Calculated properties

CdS2O7 [No. 2] was studied in DFT-r2SCAN, where its B0 equals 21 GPa.